DFT (PBEsol) predicts that Ga3AsSb2 (#119) has a single-crystal elastic constant C44 of 42.44 GPa.
PET-MAD-S 1.6 (machine-learned potential) predicts that Ti4WC2N3 (R3m) has a single-crystal elastic constant C44 of 172.1 GPa, a ν (Hill average) of 0.265, a longitudinal sound speed in the polycrystalline material of 7.811 km/s, a polycrystalline transverse sound velocity of 4.415 km/s and a Debye temperature from elastic constants of 681.2 K.
MACE-MPA-0 (machine-learned potential) predicts that Bi2FeAlO6 (R3) (remark: not the ground state) has a single-crystal elastic constant C44 of 41.17 GPa, a ν (Hill average) of 0.300, a longitudinal sound speed in the polycrystalline material of 4.592 km/s, a polycrystalline transverse sound velocity of 2.456 km/s and a Debye temperature from elastic constants of 353.2 K.
rigid-ion Morse (force field) gives BaSc2Si2O8 (#165) (remark: doubtful: it relaxed to a cell whose proportions differ from the given one's by over 8%) a single-crystal elastic constant C44 of 20.95 GPa, a ν (Hill average) of 0.328, a longitudinal sound speed in the polycrystalline material of 5.477 km/s, a polycrystalline transverse sound velocity of 2.769 km/s and a Debye temperature from elastic constants of 359.6 K.